Computed values

Calculations on W2CoIr (Pmma) (-2.25% biaxial strain in the (010) plane, other dimensions held) with GGA-PBEsol yield a calculated band gap of 0.00 eV.
With TPSS, we obtain for MgGa (C2/m) a calculated band gap of 0.00 eV.
With WC, we obtain for ZrAl3-type Pd₃In ([001] axis strained by +1.5%, remaining dimensions unchanged) a calculated band gap of 0.00 eV.
With HSE, we obtain for Zn₄S₂SeTe (P4/mmm) a calculated band gap of 0.00 eV.
Calculations on ZnSbAs (P2₁3) (P = 1 GPa) with HSE yield a calculated band gap of 0.00 eV.
Calculations on BaMnSb2 (P4/nmm) with LAK yield a calculated band gap of 0.00 eV.
With HSE, we obtain for Y₆WSe₁₂ (R3̄) a calculated band gap of 0.75 eV.
With HSE, we obtain for FeNi2Te4 (C2/m) (+1% biaxial strain in the (100) plane) (remark: doubtful) a calculated band gap of 0.00 eV.
With HISS, we obtain for Al3PBi2 (P4/mmm) a calculated band gap of 0.00 eV.
Calculations on HfMoCN (R3m) with WC yield a calculated band gap of 0.00 eV.
Calculations on KAlSeTe (I2₁2₁2₁) with r²SCAN yield a calculated band gap of 3.08 eV.
With MN12-SX, we obtain for LiYI₄ (C2/m) a calculated band gap of 2.09 eV.
With r2SCAN+rVV10, we obtain for Mn₃Cr₅Fe₃Si₅ (R3m) (remark: doubtful) a calculated band gap of 0.00 eV.
With HSE, we obtain for Zn₂SnGeN₄ (Pmn2₁) ((010)-plane biaxial strain: +0.75%) a calculated band gap of 1.95 eV.
Calculations on β′-TaRu (P = 12 GPa) with WC yield a calculated band gap of 0.00 eV.
With rSCAN, we obtain for Ga₃N₂As (R3) (P = 1.5 GPa) a calculated band gap of 0.00 eV.